Calculated properties

| compound | symmetry | theory | result |
|---|---|---|---|
| InPtGe | #166 | DFT (r2SCAN) | average partial charge on platinum by Bader partitioning -1.15 e; average partial charge on indium by Bader partitioning 0.68 e; average partial charge on germanium by Bader partitioning 0.48 e |
| C7H7ClO4 | #2 | r2SCAN+rVV10 | average partial charge on carbon by Bader partitioning 0.33 e; average partial charge on hydrogen by Bader partitioning 0.42 e; average partial charge on oxygen by Bader partitioning -1.24 e; average partial charge on chlorine by Bader partitioning -0.25 e |
| IrNiLa2B2N2 | #115 | DFT (r2SCAN) | average partial charge on lanthanum by Bader partitioning 1.74 e; average partial charge on nickel by Bader partitioning -0.04 e; average partial charge on iridium by Bader partitioning -0.88 e; average partial charge on boron by Bader partitioning 0.73 e; average partial charge on nitrogen by Bader partitioning -2.01 e |
| InAuAgHf | #216 | DFT (r2SCAN) | average partial charge on hafnium by Bader partitioning 1.68 e; average partial charge on silver by Bader partitioning -0.69 e; average partial charge on gold by Bader partitioning -1.34 e; average partial charge on indium by Bader partitioning 0.36 e |